At the LDA level, an α-In2Se3-type Ga2S3 monolayer (uniform polarization reversal at fixed lattice) (remark: not checked against measurements) shows a switching barrier of 127.86 meV per 5-atom cell.